First-principles data

Q: What does HSE06 ΔSCF on r2SCAN+rVV10 geometries give for a C atom (in CH3; bonded to 3 H, and to Ga of the surface) of reacted AlMe2Cl (split into CH3AlCl (on Ga and O) and CH3 (on Ga)) on pristine (010) facet of β-phase Ga2O3 (coverage 0.73 per nm²) (remark: its lab check passed, but had no case like this; the surface is metastable, as it has a lower form; other products may be lower)?
A: The C 1s binding energy (referenced to the vacuum level of the adsorbate-free surface, calibrated to one measured line) is 289.11 eV.

Q: What does PBEsol ΔSCF on r2SCAN+rVV10 geometries give for a C atom (bonded to 3 C and Hf; one of 2 alike) of intact adsorbed Hf(MeCp)2Me(OMe) on amorphous Al2O3 with 7.2 OH per nm² (coverage 0.45 per nm²) (remark: its lab check passed, but had no case like this; one small patch, and a learned potential made the glass; the surface is metastable, as it has a lower form; a bond of the surface opens)?
A: The C 1s binding energy (referenced to the vacuum level of the adsorbate-free surface, calibrated to one measured line) is 289.66 eV.

Q: What does HSE06 ΔSCF on r2SCAN+rVV10 geometries give for a C atom (in C4H12NSi; bonded to 3 H and C; one of 2 alike) of the adsorbed product of the step SiH2(NEt2)2 → SiH2(NEt2)* + NEt2* on bare Ge(100) slab with p(2×2) dimer buckling (coverage 0.78 per nm²) (remark: its lab check passed, but had no case like this; the product may have lower forms)?
A: The C 1s binding energy (referenced to the vacuum level of the adsorbate-free surface, calibrated to one measured line) is 289.12 eV.

Task: estimate the r2SCAN ΔSCF on r2SCAN+rVV10 geometries result for a C atom (in C2H7GaNO; bonded to 3 H and N; one of 2 alike) of the adsorbed product of the step O-Ga(NMe2)2* + H2O → O-Ga(NMe2)(OH)* + HNMe2 (earlier: Ga(NMe2)3 monomer binds at O-H and loses NMe2 as HNMe2) on amorphous InGaZnO4 with a surface OH density of 6.9 nm⁻² (coverage 0.86 per nm²) (remark: its lab check passed, but had no case like this; one small patch, and a learned potential made the glass; the surface is metastable, as it has a lower form; the product may have lower forms).
Answer: C 1s binding energy (referenced to the vacuum level of the adsorbate-free surface, calibrated to one measured line) 290.90 eV

Q: What does PBEsol ΔSCF on r2SCAN+rVV10 geometries give for a C atom (in a molecule with no bond to the surface; bonded to 3 H and C) of intact adsorbed EtCOOH on Si(100)-(2×1), with one OH and one H on each dimer, and every OH on the same side of the row (coverage 0.85 per nm²) (remark: the surface is metastable, as it has a lower form; at best metastable, as a reacted form is lower)?
A: The C 1s binding energy (referenced to the vacuum level of the adsorbate-free surface, calibrated to one measured line) is 289.87 eV.

Task: estimate the PBEsol ΔSCF on r2SCAN+rVV10 geometries result for a C atom (bonded to 3 H and N; one of 2 alike) of intact adsorbed SiMe3(NMe2) on bare GaN(10-10) surface (coverage 1.01 per nm²) (remark: its lab check passed, but had no case like this; at best metastable, as a reacted form is lower).
Answer: C 1s binding energy (referenced to the vacuum level of the adsorbate-free surface, calibrated to one measured line) 290.87 eV

Task: estimate the HSE06 ΔSCF on r2SCAN+rVV10 geometries result for a C atom (in C2H5OSb; bonded to 2 H, O and C) of the adsorbed product of the step O-Sb(OEt)2* + H → O-Sb(OEt)* + EtOH (earlier: Sb(OEt)3 binds at O-H and loses OEt as EtOH) on (101)-oriented α-cristobalite SiO2 with a single-silanol surface concentration of 4.9 × 10¹⁴ cm⁻² (coverage 0.61 per nm²) (remark: its lab check passed, but had no case like this; the product may have lower forms; less sure, as electrons probably drifted into a level that the hole pulls down).
Answer: C 1s binding energy (referenced to the vacuum level of the adsorbate-free surface, calibrated to one measured line) 291.45 eV

Task: estimate the RPBE ΔSCF on r2SCAN+rVV10 geometries result for a C atom (bonded to H and 2 C, and to Ru of the surface) of intact adsorbed 2,2,6,6-tetramethyl-3,5-heptanedione (enol) on uncovered (0001) face of ruthenium (coverage 0.63 per nm²) (remark: its lab check passed, but had no case like this).
Answer: BE(C 1s) relative to the Fermi edge with single-line experimental calibration 284.21 eV

Q: What does r2SCAN ΔSCF on r2SCAN+rVV10 geometries give for a C atom (in C6H18N3Ti; bonded to 3 H and N; one of 6 alike) of the adsorbed product of the step Ti(NMe2)4 → Ti(NMe2)3* + NMe2* on uncovered (0001) face of cobalt (coverage 1.19 per nm²) (remark: its lab check passed, but had no case like this; the product may have lower forms; the hole is probably overscreened in this small cell; a charge-transfer final state, so the main line may lie higher)?
A: The BE(C 1s) relative to the Fermi edge with single-line experimental calibration is 286.06 eV.

Q: What does r2SCAN ΔSCF on r2SCAN+rVV10 geometries give for a C atom (bonded to 2 H and 2 C; one of 2 alike) of intact adsorbed BuSH on clean (-111)-oriented monoclinic HfO2 surface (coverage 0.76 per nm²) (remark: its lab check passed, but had no case like this)?
A: The C 1s binding energy (referenced to the vacuum level of the adsorbate-free surface, calibrated to one measured line) is 289.94 eV.

Task: estimate the r2SCAN ΔSCF on r2SCAN+rVV10 geometries result for a C atom (bonded to 2 H, N and C; C-N 1.52 Å, C-C 1.52 Å; one of 3 alike) of intact adsorbed SiH2(NEt2)2 on bare β-Si3N4(0001) (coverage 0.67 per nm²) (remark: its lab check passed, but had no case like this; the surface is metastable, as it has a lower form; partly dissociated, with a bond stretched by over 18%; at best metastable, as a reacted form is lower).
Answer: C 1s binding energy (referenced to the vacuum level of the adsorbate-free surface, calibrated to one measured line) 291.48 eV

Q: What does PBEsol ΔSCF on r2SCAN+rVV10 geometries give for a C atom (bonded to H, N and 2 C; C-N 1.47 Å, C-C 1.54 Å) of intact adsorbed SiH3(NiPr2) on ZrO2(-111) (monoclinic, hydroxylated, bridging OH at 4.5 nm⁻²) (coverage 0.75 per nm²) (remark: its lab check passed, but had no case like this; a bond of the surface opens)?
A: The C 1s binding energy (referenced to the vacuum level of the adsorbate-free surface, calibrated to one measured line) is 290.08 eV.